NbW, (111) film, about 7 Å thick
functional: DFT-HSE06
calculated energy band gap: 0.00 eV

cobalt platinum germanide CoPtGe₂ (space group P2₁/m, monoclinic), Fe_Co, 1 in 8
functional: r2SCAN+rVV10
substitution energy E_sub: 0.72 eV

Ta-Mo compound TaMo₃ (space group P4/nmm, tetragonal), (100) surface, 9.5 Å film
functional: DFT-r2SCAN
E_surf: 3.68 J/m2

MgCN2 (space group R-3m), Ge substituting for N, 1 in 32
functional: DSH
calculated occupied-unoccupied gap: 2.363 eV
net μ_spin per cell: 1 μB
largest atomic spin magnetic moment: 0.330 μB

ordered Mg₀.₂₅Cd₀.₇₅Se (space group P-43m, cubic)
functional: MACE-MPA-0+D3(BJ) (machine-learned potential)
volume: 28.2 Å3/atom

Pd-Cu compound Pd₂Cu₃ (space group C2/m, monoclinic), Ni_Pd, 1 in 12
functional: MACE-MPA-0 (machine-learned potential)
substitution energy E_sub: 0.42 eV

vanadium tungsten silicide VW₂Si₆ (space group C222, orthorhombic)
functional: r2SCAN+SOC
DOS within ~0.2 eV of EF: 0.262 states/eV per atom

lithium ruthenium oxide LiRuO₃ (space group P2₁/m, monoclinic)
functional: r2SCAN+rVV10
calculated energy band gap: 0.00 eV

Ti-Ta-Nb compound Ti₃TaNb, (110) slab, about 10 Å thick (on the ordered crystal's own axes)
functional: OFR2
WF: 3.60 eV

silver mercury indium sulfide AgHg₂InS₄ (space group Cm, monoclinic)
functional: DFT-r2SCAN
closest atom–atom distance: 2.441 angstrom

Ga₄Al₆P₅Sb₅ (space group P1, triclinic), V_Al⁰ (site 4 of 6), 40-atom cell
functional: DFT-HSE06
calculated occupied-unoccupied gap: 0.000 eV

SiP2O7 (space group P21/c), Bi substituting for Si, 1 in 4
functional: BLYP
net μ_spin per cell: 0.994 μB
largest atomic spin magnetic moment: 0.211 μB

MnSe₂O₅ (space group C2/c, monoclinic), V_Mn⁰, 32-atom cell
functional: DFT-HSE06
calculated largest spacing between adjacent energy levels near the Fermi level: 2.331 eV
calculated occupied-unoccupied gap: 2.331 eV
net μ_spin per cell: 13 μB
largest atomic spin magnetic moment: 4.425 μB

BiSb₃S₂Se₂Te₂ (space group Pm, monoclinic)
functional: PET-OMat-S+D3(BJ) (machine-learned potential)
Voigt–Reuss–Hill shear modulus: 17.05 GPa
Hill-averaged Young's modulus: 43.49 GPa
highest Γ-point phonon frequency of the simulation cell: 239.7 1/cm
formation energy referenced to the Pm phases of Sb₂SSeTe and Bi₂SSeTe: 3.831 meV atom⁻¹
Poisson's ratio (Voigt–Reuss–Hill average): 0.276

In₈P₄As₃Sb (space group Cm, monoclinic)
functional: DFT-HSE06
calculated largest spacing between adjacent energy levels near the Fermi level: 0.322 eV
calculated occupied-unoccupied gap: 0.322 eV

BaBi2 (space group I41/amd)
functional: MACE-MPA-0 (machine-learned potential)
bulk modulus: 34 GPa

Ag3CuIn3 (space group P63/mmc), (0001) surface, 11.2 Å film
functional: DFT-PBEsol
DOS within ~0.2 eV of EF: 0.393 states/eV per atom

CdZn3Se2Te2 (space group P3m1), (11-20) surface, 6.3 Å film
functional: r2SCAN+D3(BJ)-ATM
E_vac − E_CBM: 3.43 eV

calcium yttrium selenide CaYSe₂ (space group R-3m, rhombohedral), P_Se, 1 in 14
functional: SevenNet-0 (machine-learned potential)
substitution energy E_sub: 0.11 eV

MnFeGe (space group Pmmn), (010) surface, 3.8 Å film
functional: DFT-PBEsol
largest atomic spin magnetic moment: 3.111 μB

MoO2Cl2, sheet
functional: HSE12s
calculated largest spacing between adjacent energy levels near the Fermi level: 3.447 eV
calculated occupied-unoccupied gap: 3.447 eV

Y-Pt-Pd compound YPt₂Pd₃ (space group R-3m, rhombohedral)
functional: DFT-PBEsol
remark: without LO-TO splitting
top zone-centre optical mode: 212 1/cm

Pb₃S₂Se (space group C2/c, monoclinic), (010) surface, 19.0 Å film
functional: DFT-PBEsol
E_vac − E_CBM: 4.29 eV

indium gallium aluminum nitride InGa₂Al₂N₅ (space group I4mm, tetragonal)
functional: HSE12
calculated energy band gap: 2.01 eV

calcium rhodium palladium germanide Ca₂RhPd₃Ge₄ (space group P-4m2, tetragonal)
functional: DFT-PBEsol
bulk modulus: 111 GPa

Ga₄Al₂N₃P₃ (space group P2, monoclinic)
functional: DFT-r2SCAN
lattice constant a: 4.971 angstrom
unit-cell edge length b: 4.942 angstrom
c-axis lattice parameter: 7.849 angstrom

TaWSe₃Te (space group P3m1, trigonal), Se_Ta⁰ (next to 6 Se), 36-atom cell, from the pure elements
functional: DFT (LDA)
remark: doubtful: it includes the strain energy of another functional's geometry
ΔEf: 3.21 eV

Sc₆Sb₂P (space group P-62m, hexagonal), In_Sb, 16.7% In
functional: DFT-r2SCAN
DOS within ~0.4 eV of EF: 1.089 states/eV per atom

CaInO₂Cl (space group C2/m, monoclinic)
functional: DFT-r2SCAN
volume: 18.2 Å3/atom

Y-Ni-Zn-Al compound Y₃NiZn₂Al₃ (space group P-62m, hexagonal), (10-10) surface, 12.0 Å film
functional: SevenNet-0 (machine-learned potential)
E_surf: 1.02 J/m2

lanthanum gold silicide LaAuSi (space group P-6m2, hexagonal), Y_La, 1 in 8
functional: vdW-DF-cx
DOS within ~0.4 eV of EF: 0.671 states/eV per atom

Zr2Ni4GaSb (space group C2/m)
functional: optPBE-vdW
DOS within ~0.4 eV of EF: 0.579 states/eV per atom